DFT results

* GaP (F-43m) with Te on 6.25% of the P sites (1.5×10²¹ cm⁻³), periodic array of neutral dopants, at the undoped r2SCAN lattice, no spin-orbit coupling: HSE06 on r2SCAN geometries (remark: not checked against measurements) ΔE_VBM (doped minus undoped, host cores aligned) -0.050 eV, spectral weight retained by the valence band edge 99 %, tellurium character of the valence band edge 7.3 %, ΔE_CBM (doped minus undoped, host cores aligned) -0.222 eV, spectral weight retained by the conduction band edge 75 %, Te character of the CBM 4.8 %
* P63mc 4H-SiC with 2.78% Ti occupancy of the C sublattice (1.3×10²¹ cm⁻³), periodic array of neutral dopants, site beside 4 Si (quasi-cubic), at the undoped r2SCAN lattice, site symmetry m, no spin-orbit coupling: TASK on r2SCAN geometries (remark: not checked against measurements) ΔE_VBM (doped minus undoped, host cores aligned) -0.152 eV, spectral weight retained by the valence band edge 83 %, titanium character of the valence band edge 1.9 %